Q: What does PBEsol give for YGa<sub>2</sub>N<sub>3</sub> (P2<sub>1</sub>/m) (remark: without LO-TO splitting)?
A: The highest optical phonon frequency at Γ is 741 cm^-1.

Task: estimate the optB88-vdW result for vanadium mononitride (P-6m2) (on the lattice of WN) (remark: without LO-TO splitting).
Answer: highest optical phonon frequency at Γ 417 cm^-1